{"formula": "NiIn₃O₆ (nickel indium oxide)", "sg": "#2", "xc": "r2SCAN+U", "remark": "the magnetic order is undecided", "maximum on-site magnetic moment [μ_B]": 1.45, "magnetization [T]": 0.10, "Fermi-level spin polarization magnitude [%]": 100, "energy change from FM to the most stable non-FM ordering [meV per magnetic atom]": 0.0}
{"formula": "Sc₂Sn₃N₄ (scandium tin nitride)", "sg": "#156", "xc": "r2SCAN+rVV10", "volume [A^3/atom]": 15}
{"formula": "Bi₂O₃ (bismuth oxide)", "sg": "#62", "xc": "HSE06", "theoretical electronic band gap [eV]": 2.9, "experimental value": "Bi2O3 (phase not stated): band gap 2.8 eV (300 K, direct)"}
{"formula": "Ag₂ZrS₃ (silver zirconium sulfide)", "sg": "#36", "case": "spin-restricted", "xc": "r2SCAN+rVV10", "mass density [g/cm³]": 5.25, "cohesive energy [eV atom⁻¹]": 4.53}
{"formula": "YCu₂Si (yttrium copper silicide)", "sg": "#156", "xc": "r²SCAN", "E_f [eV atom⁻¹]": -0.5}
{"formula": "BiSbOSeS", "sg": "#129", "case": "(111) slab", "xc": "r2SCAN+rVV10", "remark": "perhaps lowered by a distortion", "surface energy [J/m2]": 0.3}
{"formula": "intermetallic W₃Co₂Al", "sg": "#13", "xc": "r²SCAN", "mass density [g/cm³]": 14.16, "E_hull (compound itself excluded from the hull) [meV/atom]": 70, "cohesive energy [eV atom⁻¹]": 6.27, "DOS at the Fermi level [per eV per atom]": 0.50}
{"formula": "Pd3Te2", "sg": "P-421m", "xc": "r²SCAN", "bulk modulus [GPa]": 88}
{"formula": "Co₃NiAlSi₃ (cobalt nickel aluminum silicide)", "sg": "#1", "xc": "r²SCAN", "modulus of elasticity in shear [GPa]": 123, "modulus of elasticity [GPa]": 311}
{"formula": "Ca4VO5", "sg": "R-3m", "xc": "r2SCANh", "theoretical minimum direct energy gap [eV]": 2.64, "mass density [g/cm³]": 3.78}
{"formula": "PrZn3WN5", "sg": "P21", "xc": "r²SCAN", "volume [A^3/atom]": 14}
{"formula": "Bi₂Mo₂O₇ (bismuth molybdenum oxide)", "sg": "#227", "xc": "r2SCAN+rVV10", "theoretical electronic band gap [eV]": 0.0}
{"formula": "Ti₄Fe₃CoSb₄ (titanium iron cobalt antimonide)", "sg": "#215", "xc": "r²SCAN", "E_f [eV atom⁻¹]": -0.4}
{"formula": "HfNi4As4", "sg": "Pm", "xc": "r2SCAN+rVV10", "mass density [g/cm³]": 9.11, "DOS at the Fermi level [per eV per atom]": 0.51}
{"formula": "Ni₃NbO₆ (nickel niobium oxide)", "sg": "#13", "xc": "r2SCAN+U", "mass density [g/cm³]": 5.73}
{"formula": "intermetallic HfNbMn₃Ga", "sg": "#186", "case": "double counting: fixed, bands: r2scan, kelvin: 600", "xc": "r2SCAN+DMFT at 600 K with a fixed double counting", "proportion of states on the magnetic ions at the poorer edge of the DMFT band gap, defined as 0 if the gap is absent or set by a broad band [%]": 0.00}
{"formula": "Na4PdPtTe4", "sg": "Pmc21", "xc": "r2SCAN+rVV10", "mass density [g/cm³]": 5.60, "E_hull (compound itself excluded from the hull) [meV/atom]": 38, "cohesive energy [eV atom⁻¹]": 3.30}
{"formula": "Ba3NiPd5", "sg": "P-3m1", "case": "compare: mixture", "xc": "LDA", "LDA equilibrium volume [A^3/atom]": 19.30, "LDA-calculated formation enthalpy ΔH_f at 0 K [eV atom⁻¹]": -0.538}
{"formula": "Ta₄CuC (tantalum copper carbide)", "sg": "#12", "xc": "r²SCAN", "volume [A^3/atom]": 15}
{"formula": "orthorhombic ReO₂", "case": "(100) slab", "xc": "r2SCAN+rVV10", "surface energy [J/m2]": 2.4}
{"formula": "intermetallic TaOs₃", "sg": "#221", "xc": "r²SCAN", "total magnetic moment per atom [μB/atom]": 0.0}
{"formula": "intermetallic LiY", "sg": "#221", "xc": "the RPA on formation and cohesion (on r2SCAN's orbitals)", "formation energy E_f at the RPA level [eV atom⁻¹]": 0.14, "RPA atomization energy per atom [eV atom⁻¹]": 2.71}
{"formula": "LiBe₃O₂(BO₃)", "sg": "#4", "xc": "r²SCAN", "E_f [eV atom⁻¹]": -2.7}
{"formula": "Ba₃MnAsF₅", "sg": "#186", "xc": "r2SCAN+U", "theoretical minimum direct energy gap [eV]": 2.07}
{"formula": "ZnWO3", "sg": "Fddd", "xc": "HSE06", "E_f [eV atom⁻¹]": -1.7}
{"formula": "SiTeSe", "sg": "#12", "xc": "r2SCAN+rVV10", "mass density [g/cm³]": 4.11, "E_hull (compound itself excluded from the hull) [meV/atom]": 32, "cohesive energy [eV atom⁻¹]": 3.60}
{"formula": "CuGa₂PS₂", "sg": "#119", "xc": "r2SCAN+rVV10", "modulus of elasticity in shear [GPa]": 43, "modulus of elasticity [GPa]": 112}
{"formula": "BaCoGaN2", "sg": "P-1", "xc": "r²SCAN", "volume [A^3/atom]": 17}
{"formula": "YFe3", "sg": "R-3m", "xc": "r²SCAN", "volume [A^3/atom]": 16}
{"formula": "Mn₅Te₈ (manganese telluride)", "sg": "#216", "xc": "r²SCAN", "bulk modulus [GPa]": 35}
{"formula": "SrSc₃As₃ (strontium scandium arsenide)", "sg": "#194", "xc": "r²SCAN", "volume [A^3/atom]": 27}
{"formula": "Re2Mn2C", "sg": "P-3m1", "xc": "r²SCAN", "maximum on-site magnetic moment [μ_B]": 2.42, "magnetization [T]": 0.00, "Fermi-level spin polarization magnitude [%]": 0.00, "energy change from FM to the most stable non-FM ordering [meV per magnetic atom]": -13.3}